Task: estimate the r²SCAN result for MgBe2SeS2 in Cc, no. 9.
Answer: formation energy -1.2 eV/atom

Task: estimate the PBEsol result for NaCuC2 in P4/mmm, no. 123.
Answer: formation energy 0.4 eV/atom

Q: What does r²SCAN give for LiSnAs in P6_3mc, no. 186?
A: The formation energy is -0.2 eV/atom.

Task: estimate the PET-OMAD-S (machine-learned potential) result for titanium aluminide in P4/mmm, no. 123.
Answer: formation energy -0.1 eV/atom
Experiment gives TiAl (γ, P4/mmm) a formation enthalpy of -75.32 kJ/mol (300 K).

Task: estimate the r²SCAN+D3(BJ) result for HgAlSF in P3m1, no. 156.
Answer: formation energy -1.6 eV/atom

Task: estimate the r²SCAN result for sodium azide in I4/mcm, no. 140.
Answer: formation energy -0.1 eV/atom
In the lab, NaN3 (R-3m) shows a formation enthalpy of 21.7 kJ/mol (298.15 K).

Q: What does LDA give for TiZrSeTe3 in P3m1, no. 156?
A: The formation energy is -0.8 eV/atom.

Q: What does r²SCAN+rVV10 give for Zr3PtS3Se5 in P3m1?
A: The formation energy is -1.4 eV/atom.

Q: What does r²SCAN give for Rb2NaAuO in P4/mmm, no. 123?
A: The formation energy is -0.8 eV/atom.

Q: What does SevenNet-0 (machine-learned potential) give for Y4HfZr3Sb4 in C2/m?
A: The formation energy is -0.8 eV/atom.

Q: What does vdW-DF2 give for Rb2LiIrI4Br2 in C2/m, no. 12?
A: The formation energy is -1.3 eV/atom.

Q: What does PBEsol give for KNaCdTe2 in I-4m2, no. 119?
A: The formation energy is -0.7 eV/atom.

Q: What does r²SCAN+rVV10 give for SrLaZr2O6 in I-42m, no. 121?
A: The formation energy is -3.6 eV/atom.

Task: estimate the BLYP+D3(BJ)+SOC result for RbCdIrH6 in F-43m, no. 216.
Answer: formation energy 0.0 eV/atom

Q: What does r²SCAN+rVV10+SOC give for YCuMg5 in P4/mmm?
A: The formation energy is 0.0 eV/atom.

Q: What does PET-OMAD-S (machine-learned potential) give for CdZr2Al in P4/mmm, no. 123?
A: The formation energy is -0.3 eV/atom.